First-principles data

Task: estimate the r2SCAN meta-GGA result for BaSr5 [C2/m].
Answer: orbital-resolved DOS at E$_F$ for Ba 5d (eV⁻¹ per Ba atom) 0.40 and orbital-resolved DOS at E$_F$ for Sr 4d (eV⁻¹ per Sr atom) 0.24

Task: estimate the r2SCAN meta-GGA result for tetragonal Ba$_5$Si$_2$Sb [No. 140].
Answer: orbital-resolved DOS at E$_F$ for Ba 5d (eV⁻¹ per Ba atom) 0.019, orbital-resolved DOS at E$_F$ for Si 3p (eV⁻¹ per Si atom) 0.027, orbital-resolved DOS at E$_F$ for Sb 5s (eV⁻¹ per Sb atom) 0.00 and orbital-resolved DOS at E$_F$ for Sb 5p (eV⁻¹ per Sb atom) 0.005

Task: estimate the r2SCAN meta-GGA result for CsMn(CN)3 [Fm-3m].
Answer: orbital-resolved DOS at E$_F$ for Mn 3d (eV⁻¹ per Mn atom) 1.27, orbital-resolved DOS at E$_F$ for C 2p (eV⁻¹ per C atom) 0.063 and orbital-resolved DOS at E$_F$ for N 2p (eV⁻¹ per N atom) 0.031

Q: What does r2SCAN meta-GGA give for tetragonal Ca$_4$GeP [No. 123]?
A: The orbital-resolved DOS at E$_F$ for Ge 4s (eV⁻¹ per Ge atom) is 0.007 and the orbital-resolved DOS at E$_F$ for P 3p (eV⁻¹ per P atom) is 0.024.

Q: What does r2SCAN+rVV10 give for orthorhombic RuLa$_2$C [No. 71]?
A: The orbital-resolved DOS at E$_F$ for La 5d (eV⁻¹ per La atom) is 0.66, the orbital-resolved DOS at E$_F$ for La 4f (eV⁻¹ per La atom) is 0.073, the orbital-resolved DOS at E$_F$ for Ru 4d (eV⁻¹ per Ru atom) is 0.69 and the orbital-resolved DOS at E$_F$ for C 2p (eV⁻¹ per C atom) is 0.25.

Q: What does r2SCAN+rVV10 give for Ba6AuP2I3 [C2/m]?
A: The orbital-resolved DOS at E$_F$ for Ba 5d (eV⁻¹ per Ba atom) is 0.14, the orbital-resolved DOS at E$_F$ for Au 5d (eV⁻¹ per Au atom) is 0.006, the orbital-resolved DOS at E$_F$ for P 3p (eV⁻¹ per P atom) is 0.026 and the orbital-resolved DOS at E$_F$ for I 5p (eV⁻¹ per I atom) is 0.006.

Q: What does r2SCAN meta-GGA give for tetragonal AlNiCo$_2$ [No. 119]?
A: The orbital-resolved DOS at E$_F$ for Co 3d (eV⁻¹ per Co atom) is 0.91, the orbital-resolved DOS at E$_F$ for Ni 3d (eV⁻¹ per Ni atom) is 0.63 and the orbital-resolved DOS at E$_F$ for Al 3p (eV⁻¹ per Al atom) is 0.27.

Q: What does r2SCAN meta-GGA give for tetragonal ZnCaSr$_2$ [No. 99]?
A: The orbital-resolved DOS at E$_F$ for Sr 4d (eV⁻¹ per Sr atom) is 0.46, the orbital-resolved DOS at E$_F$ for Ca 3d (eV⁻¹ per Ca atom) is 0.52 and the orbital-resolved DOS at E$_F$ for Zn 3d (eV⁻¹ per Zn atom) is 0.004.

Task: estimate the r2SCAN meta-GGA result for orthorhombic PtCe [No. 63].
Answer: orbital-resolved DOS at E$_F$ for Ce 5d (eV⁻¹ per Ce atom) 0.86, orbital-resolved DOS at E$_F$ for Ce 4f (eV⁻¹ per Ce atom) 2.37 and orbital-resolved DOS at E$_F$ for Pt 5d (eV⁻¹ per Pt atom) 0.12

Q: What does r2SCAN meta-GGA give for Tm3Co11B4 [P6/mmm]?
A: The orbital-resolved DOS at E$_F$ for Tm 5d (eV⁻¹ per Tm atom) is 0.20, the orbital-resolved DOS at E$_F$ for Co 3d (eV⁻¹ per Co atom) is 0.54 and the orbital-resolved DOS at E$_F$ for B 2p (eV⁻¹ per B atom) is 0.18.

Q: What does r2SCAN meta-GGA give for tetragonal V$_7$Si [No. 139]?
A: The orbital-resolved DOS at E$_F$ for Si 3p (eV⁻¹ per Si atom) is 0.22.

Task: estimate the r2SCAN meta-GGA result for hexagonal Co$_{11}$Dy$_3$B$_4$ [No. 191].
Answer: orbital-resolved DOS at E$_F$ for Dy 5d (eV⁻¹ per Dy atom) 0.22, orbital-resolved DOS at E$_F$ for Co 3d (eV⁻¹ per Co atom) 0.56 and orbital-resolved DOS at E$_F$ for B 2p (eV⁻¹ per B atom) 0.18

Q: What does r2SCAN meta-GGA give for hexagonal Al$_3$ScY$_5$ [No. 189]?
A: The orbital-resolved DOS at E$_F$ for Y 4d (eV⁻¹ per Y atom) is 0.74, the orbital-resolved DOS at E$_F$ for Sc 3d (eV⁻¹ per Sc atom) is 0.84 and the orbital-resolved DOS at E$_F$ for Al 3p (eV⁻¹ per Al atom) is 0.20.

Task: estimate the r2SCAN meta-GGA result for monoclinic Ga$_2$CuSr$_8$ [No. 12].
Answer: orbital-resolved DOS at E$_F$ for Sr 4d (eV⁻¹ per Sr atom) 0.48, orbital-resolved DOS at E$_F$ for Cu 3d (eV⁻¹ per Cu atom) 0.029, orbital-resolved DOS at E$_F$ for Ga 4s (eV⁻¹ per Ga atom) 0.019 and orbital-resolved DOS at E$_F$ for Ga 4p (eV⁻¹ per Ga atom) 0.61

Q: What does r2SCAN meta-GGA give for tetragonal RuMnCrGe [No. 119]?
A: The orbital-resolved DOS at E$_F$ for Cr 3d (eV⁻¹ per Cr atom) is 0.52, the orbital-resolved DOS at E$_F$ for Mn 3d (eV⁻¹ per Mn atom) is 0.24, the orbital-resolved DOS at E$_F$ for Ru 4d (eV⁻¹ per Ru atom) is 0.47, the orbital-resolved DOS at E$_F$ for Ge 4s (eV⁻¹ per Ge atom) is 0.021 and the orbital-resolved DOS at E$_F$ for Ge 4p (eV⁻¹ per Ge atom) is 0.15.

Task: estimate the r2SCAN meta-GGA result for orthorhombic Ni$_4$VTi$_5$ [No. 51].
Answer: orbital-resolved DOS at E$_F$ for Ti 3d (eV⁻¹ per Ti atom) 1.03, orbital-resolved DOS at E$_F$ for V 3d (eV⁻¹ per V atom) 0.72 and orbital-resolved DOS at E$_F$ for Ni 3d (eV⁻¹ per Ni atom) 0.48

Task: estimate the r2SCAN+rVV10 result for rhombohedral Y$_2$P [No. 166].
Answer: orbital-resolved DOS at E$_F$ for Y 4d (eV⁻¹ per Y atom) 0.74 and orbital-resolved DOS at E$_F$ for P 3p (eV⁻¹ per P atom) 0.041

Q: What does r2SCAN+rVV10 give for monoclinic PuPaBr$_6$ [No. 12]?
A: The orbital-resolved DOS at E$_F$ for Pa 6d (eV⁻¹ per Pa atom) is 0.13, the orbital-resolved DOS at E$_F$ for Pa 5f (eV⁻¹ per Pa atom) is 1.51, the orbital-resolved DOS at E$_F$ for Pu 6d (eV⁻¹ per Pu atom) is 0.14, the orbital-resolved DOS at E$_F$ for Pu 5f (eV⁻¹ per Pu atom) is 1.95 and the orbital-resolved DOS at E$_F$ for Br 4p (eV⁻¹ per Br atom) is 0.014.

Q: What does r2SCAN meta-GGA give for hexagonal Hg$_3$Ce [No. 194]?
A: The orbital-resolved DOS at E$_F$ for Ce 5d (eV⁻¹ per Ce atom) is 1.34, the orbital-resolved DOS at E$_F$ for Ce 4f (eV⁻¹ per Ce atom) is 0.41 and the orbital-resolved DOS at E$_F$ for Hg 5d (eV⁻¹ per Hg atom) is 0.021.